Compound & Symmetry & Theory & Volume [Å³ per atom] \\
\hline
Al3NPAs & P3m1 & PET-OMAD-S (machine-learned potential) & 18 \\